{"formula": "BaC2O2N2", "sg": "R-3c", "xc": "G₀W₀@r²SCAN", "lowest direct QP gap from one-shot GW starting from r2SCAN [eV]": 7.24, "ΔE_g (direct minus fundamental, G0W0 from r²SCAN) [eV]": 0.04}